Calculated properties

MS1 gives a neutral missing Ag atom (site 3 of 3) in Pd2Ag5 (C2/m, #12) (28-atom cell, Ag-rich) (remark: doubtful: it includes the strain energy of another functional's geometry) an E_form of 1.20 eV.
PBEsol gives a neutral missing Si atom (site 10 of 13) in Ge2Si13C (Cm, #8) (32-atom cell, from the pure elements) (remark: doubtful: a label or description may not fit the structure that was computed) an E_form of 2.46 eV.